Calculated properties

Formula, Symmetry, System, Method, Remark, Total magnetic moment per atom [Bohr magnetons per atom]
VMoN2, P4/mmm, on the lattice of HfMoN2, WC, -, 0.2
LaTiFe4Si4, No. 12, -1.5% uniaxial strain along [010], DFT (PBE), doubtful, 0.1
BaCd2Cr6O12, No. 174, -, DFT (r2SCAN), -, 0.9
TiCrCo4, F-43m, "-2.25% biaxial strain in the (001) plane, other dimensions held", DFT (PBEsol), -, 1.0